According to GGA-PBE, Ta4Pt5Si3 (tantalum platinum silicide) in Pm has a total magnetic moment per atom of 0.00 μ_B/atom.